interstitial carbon close to the interface of nitridated SiO2 on the polar faces of 4H-SiC (0.6 Å into the amorphous SiO2 from interface 2, the C face, (000-1), of 4H-SiC against nitrided SiO2, bonded to 1 C + 3 Si at charge +2, bonded to 1 C + 2 Si at charge -4) was studied in HISS (remark: one site in one model; one charge is only metastable; includes a wider rearrangement of the stack; its rebonding leaves an atom further out short of a bond; the defect moves or rebonds away from this site; not converged with the cell's size; the same calculation in HSE06 missed its lab check), where its -1/-3 trap level above the valence band edge of 4H-SiC equals 3.98 eV, its -2/-3 trap level above the valence band edge of 4H-SiC equals 3.80 eV and its -3/-4 trap level above the valence band edge of 4H-SiC equals 4.86 eV.